DFT results

Q: What does r²SCAN+rVV10 give for GaCl3 adsorbed on a full inhibitor layer of (dimethylamino)trimethylsilane (bound by SiMe3(NMe2) + H* → SiC3H9* + C2H7N; 2.5 per nm²) on amorphous HfO2 with 6.7×10¹⁴ OH/cm² (1.19 nm² cell) (remark: not checked against measurements; one patch of a glass that a learned potential made)?
A: The molecular adsorption energy (negative if bound) is -1.94 eV.

Task: estimate the rev-vdW-DF2//r²SCAN+rVV10 result for the reaction WCl4* + H2 → WHCl3* + HCl on O-terminated TiN(111) (a complete O layer on the sites of the next N layer, H on a third of the O) carrying the product of O-H* + WCl5 → O-WCl4* + HCl (0.93 nm² cell) (remark: not checked against measurements; a lower path may exist; the precursor's own reaction is doubtful).
Answer: activation barrier (from the adsorbed state) 1.02 eV and transition-state energy (relative to the separated reactants) 1.09 eV

Q: What does transition-state theory on optB88-vdW//r²SCAN+rVV10 give for the reaction HfCl4 → HfCl3* + Cl* at a full inhibitor layer of CF3C2H4SH (bound by CF3C2H4SH → C3H4SF3* + ½ H2; 6.1 per nm²) on clean W(110) (1.48 nm² cell, gas at 10 Pa) (remark: not checked against measurements; a higher saddle may lie on the way; a product has no bond to the surface, and might desorb; an inhibitor lifts off the surface, over an unknown barrier; from a constrained structure, not a true saddle; includes a rearrangement of the surface; the inhibitors move aside, over an unknown barrier; the top may be a constrained point on the way into the layer; with estimated vibrations)?
A: The log10 of the net rate per site in s⁻¹, ignoring competing reactions (150 °C) is -34.9, the log10 of the net rate per site in s⁻¹, ignoring competing reactions (250 °C) is -28.5 and the log10 of the net rate per site in s⁻¹, ignoring competing reactions (350 °C) is -24.1.

Task: estimate the optB88-vdW//r²SCAN+rVV10 result for the reaction Ru(tmm)(CO)3 → C7H5O3Ru* + H* (by C-H scission; Ru(tmm)(CO)3 = tricarbonyl(trimethylenemethane)ruthenium) at a full inhibitor layer of (dimethylamino)dimethyl(octyl)silane (bound by SiMe2(nOct)(NMe2) → SiC12H28N* + ½ H2; 1.9 per nm²), less one molecule per cell, on clean Ru(0001) (1.57 nm² cell) (remark: not checked against measurements; the reference layer relaxed to a lower form; the top may be a constrained point on the way into the layer).
Answer: transition-state energy (relative to the separated reactants) -0.60 eV and shift of the transition-state energy by the inhibitor (inhibited less uninhibited surface, each at its best site) 2.13 eV

Task: estimate the transition-state theory on rev-vdW-DF2//r²SCAN+rVV10 result for MoCl5 adsorbed on a full inhibitor layer of phenol (bound by phenol + OH* → C6H5O* + H2O; 4.1 per nm²) on amorphous SiO2 with 4.1×10¹⁴ OH/cm² (1.45 nm² cell) (remark: not checked against measurements; one patch of a glass that a learned potential made; the slab has a lower form; with estimated vibrations).
Answer: Arrhenius activation energy of molecular desorption (400 °C) 0.46 eV, log10 of the rate constant of molecular desorption in s⁻¹ (250 °C) 12.0 and log10 of the rate constant of molecular desorption in s⁻¹ (400 °C) 13.1